Within r2SCAN meta-GGA, an O atom (bonded to 2 Ga and 1 Zn; 3.48 Å from the defect) at interstitial H (charge +1; as a hydroxyl; nearest metals Ga at 2.4 Å, Zn at 2.5 Å, Ga at 2.7 Å, Ga at 3.4 Å and Zn at 3.5 Å) in low-density a-InGaZnO₄ model with ρ = 5.24 g·cm⁻³ (remark: not checked against measurements; a learned potential made the glass; without the cell's charged background, about 0.2 eV higher per unit of positive charge; with the core hole its sign may differ) is found to have an O 1s XPS binding energy shift (initial-state approximation) referenced to the mean of all O sites in the defect-free film of 0.13 eV and an O 1s binding energy shift in the initial-state approximation, relative to the same atom without the defect of 0.21 eV.